Calculated properties

## Co₂IrNi₂ (C2/m, No. 12)
r2SCAN meta-GGA results
mean Bader atomic volume of cobalt: 10.2 Å³
mean Bader atomic volume of nickel: 10.4 Å³
mean Bader atomic volume of iridium: 16.5 Å³